Simulation summary

When the gas-phase reaction SiH2Cl2 + H2O → SiH2Cl(OH) + HCl is calculated with transition-state theory on ωB97M(2)//PBE0-D3(BJ) (remark: not checked against measurements; the barrier from the reactants' complex may be much higher), the lg(k′/s⁻¹) at 200 °C and 100 Pa coreactant partial pressure, pseudo-first-order is -4.5, the lg(k′/s⁻¹) at 300 °C and 100 Pa coreactant partial pressure, pseudo-first-order is -3.2 and the lg(k′/s⁻¹) at 400 °C and 100 Pa coreactant partial pressure, pseudo-first-order is -2.3.
When a Ga atom (bonded to 5 O; to 4 O without the defect; 3.50 Å from the defect) at an O vacancy (charge +2; the missing O was bonded to 4 In; nearest metals In at 2.3 Å, In at 2.3 Å, In at 2.6 Å, In at 2.6 Å and In at 3.3 Å) in amorphous oxide with a metal composition of In:Ga:Zn = 4:2:3 is calculated with r2SCAN (remark: such values missed their lab check; a learned potential made the glass), the ⁷¹Ga QCC (C_Q) is -23.5 MHz and the η (EFG) is 0.54.
We ran HSE06 on r²SCAN geometries on an In atom (neighbours O at 2.13, 2.13, 2.14, 2.15, 2.34 and 2.35 Å; nearest metal Zn at 2.97 Å; 4.88 Å from the defect) at an O vacancy (charge +1; the missing O was bonded to 2 Ga and 1 Zn; nearest metals Ga at 1.8 Å, Zn at 2.1 Å, Ga at 2.5 Å, In at 3.4 Å and In at 3.7 Å) in low-density a-InGaZnO₄ (ρ = 5.24 g/cm³) (remark: not checked against measurements; a learned potential made the glass; this method's Ga and In couplings were 30 to 70% too small in two measured radicals; the isotropic part lacks core polarization; this form is never the stable one in HSE06) and found that its isotropic hyperfine interaction with the indium-115 nucleus is 48.8 MHz, its principal ¹¹⁵In hyperfine coupling constant of least magnitude is 47.3 MHz, its A_mid(¹¹⁵In) (hyperfine principal value of intermediate magnitude) is 47.5 MHz and its largest-magnitude principal value of the ¹¹⁵In hyperfine tensor is 51.8 MHz.
We ran HSE06 on r²SCAN+rVV10 geometries on a freestanding HfO₂ membrane with (001) faces and 6 cation layers, derived from the polar oIII polymorph (Pca2_1) (polar axis c, with 2 × (OH⁻ added on the positive face and H⁺ added on the negative face) per 26 Å² cell, faces named by its polarization as cut) (remark: not checked against measurements; the film left that phase as it relaxed, and what it became depends on the search; sensitive to the arrangement of H; the k-mesh can miss a band edge) and found that its ionization potential (IP) on the positive-polarization side is 7.43 eV, its ionization potential of the negatively polarized surface is 7.43 eV, its electron affinity of the positive polar surface is 1.78 eV, its electron affinity E_vac − EC on the side with negative bound polarization charge is 1.79 eV and its calculated electronic band gap (counting any surface states) is 5.6 eV.